formula	symmetry	system	theory	remark	result
CdZn4Se3Te2	Cm	-	LDA	doubtful	hole effective mass m_h* harmonically averaged over directions 0.151 m0
ordered Hf0.5Zr0.5O2	Cmmm, orthorhombic	+1.5% shear strain between [100] and [001]	r2SCAN	-	hole effective mass m_h* harmonically averaged over directions 1.938 m0; elastic strain energy 0.980 meV/atom; tangential stress 1.652 GPa
C4H5N2O3P	P2_1/c, monoclinic	-	HSE06+D3(BJ)	doubtful	hole effective mass m_h* harmonically averaged over directions 2.815 m0
MgAg2SiTe4	I-42m, tetragonal	-	N12	-	hole effective mass m_h* harmonically averaged over directions 0.233 m0
Ag2CdSiS2Se2	C2	-1.6% uniaxial strain along [010]	r2SCAN+D3(BJ)	-	hole effective mass m_h* harmonically averaged over directions 1.027 m0
K2PdSe2	Cmc21	-	PBEsol	doubtful	hole effective mass m_h* harmonically averaged over directions 1.505 m0
Cl	I-43m, cubic	-	rev-vdW-DF2	-	hole effective mass m_h* harmonically averaged over directions 2.137 m0
BeCd6Te7	R3, rhombohedral	-	PBEsol	-	hole effective mass m_h* harmonically averaged over directions 0.184 m0; shear modulus (VRH average) 16.76 GPa; Young's modulus (Voigt–Reuss–Hill average) 44.63 GPa; C11 70.25 GPa; C12 32.81 GPa
C6Cl2N2S4	P2_1/c, monoclinic	-1.2% biaxial strain in the (001) plane	r2SCAN+D4	-	hole effective mass m_h* harmonically averaged over directions 3.405 m0
WMo2S6	-	2D form	PBEsol	-	hole effective mass m_h* harmonically averaged over directions 0.525 m0
Ba2SrLu4O9	R32, rhombohedral	at 20 GPa	PBEsol	-	hole effective mass m_h* harmonically averaged over directions 1.018 m0
Pb3CdSSe3	Imm2, orthorhombic	+2% uniaxial strain along [100], other dimensions held	PBEsol	-	hole effective mass m_h* harmonically averaged over directions 0.246 m0
CaZrSe3	Pnma, orthorhombic	-	GLLB-SC	-	hole effective mass m_h* harmonically averaged over directions 0.599 m0
Li4HF3	Pm-3m	-1.5% uniaxial strain along [111]	r2SCAN	doubtful: the differences between the cells may be largely numerical noise or rounding	hole effective mass m_h* harmonically averaged over directions 2.055 m0
Tl2SeCl4Br2	I4/mmm, tetragonal	-1.5% biaxial strain in the (001) plane	TM	-	hole effective mass m_h* harmonically averaged over directions 6.899 m0
ErSb2O4Cl	P4/mmm	-	r2SCAN+SOC	doubtful	hole effective mass m_h* harmonically averaged over directions 6.193 m0
NaYIn2I6	R3, rhombohedral	-	r2SCAN	doubtful	hole effective mass m_h* harmonically averaged over directions 1.878 m0
Bi4S3Te3	Cm	+1.5% biaxial strain in the (0001) plane	r2SCAN+D3(BJ)	-	hole effective mass m_h* harmonically averaged over directions 1.332 m0; elastic strain energy 3.554 meV/atom; average in-plane stress (tensile positive) 1.249 GPa
C2H8N2	P2_1/c, monoclinic	at 2 GPa	r2SCAN+D4	doubtful	hole effective mass m_h* harmonically averaged over directions 1.097 m0
Ca3MgMo4O16	C2	+3% shear strain between [001] and [010]	r2SCAN	doubtful	hole effective mass m_h* harmonically averaged over directions 4.405 m0
BeAg2GeO4	I-4, tetragonal	-	r2SCAN	-	hole effective mass m_h* harmonically averaged over directions 2.801 m0; shear modulus (VRH average) 31.98 GPa; Young's modulus (Voigt–Reuss–Hill average) 88.67 GPa; C11 191.2 GPa; C12 113.3 GPa
Na2Sb2SeS3	C2/m, monoclinic	-	PBEsol	doubtful	hole effective mass m_h* harmonically averaged over directions 0.908 m0
SrPbSCl2	P2/m, monoclinic	on the lattice of SrCaSCl2	rVV10	-	hole effective mass m_h* harmonically averaged over directions 1.150 m0
La6MoO12	R-3	-	r2SCAN	-	hole effective mass m_h* harmonically averaged over directions 2.811 m0